DFT results

Q: What does Stillinger-Weber (force field) give for rhombohedral ordered Hg0.2Zn0.8S [No. 160]?
A: The lowest optical phonon at the zone centre (negative if imaginary) is 38.01 cm⁻¹.

Q: What does LAK give for cubic PtHfSi [No. 216]?
A: The lowest optical phonon at the zone centre (negative if imaginary) is 179.5 cm⁻¹.

Q: What does PET-OMat-S (machine-learned potential) give for MoSiC2 [P63mc]?
A: The lowest optical phonon at the zone centre (negative if imaginary) is 71.86 cm⁻¹.

Task: estimate the PBE result for Sn3SSe2 [P-3m1] (on the lattice of Pb3SSe2).
Answer: lowest optical phonon at the zone centre (negative if imaginary) -80.16 cm⁻¹

Q: What does PET-OMat-S (machine-learned potential) give for La2Ir2I [P63/mmc]?
A: The lowest optical phonon at the zone centre (negative if imaginary) is 19.01 cm⁻¹.

Q: What does PBEsol give for B2 CuPd [Pm-3m] (+1% biaxial strain in the (001) plane)?
A: The lowest optical phonon at the zone centre (negative if imaginary) is 216.9 cm⁻¹.

Q: What does MACE-MPA-0 (machine-learned potential) give for tetragonal ZrZn4N2As2 [No. 123]?
A: The lowest optical phonon at the zone centre (negative if imaginary) is 31.11 cm⁻¹.

Task: estimate the r2SCAN result for wurtzite CdSe [P63mc] (+2.4% biaxial strain in the (0001) plane).
Answer: lowest optical phonon at the zone centre (negative if imaginary) 35.58 cm⁻¹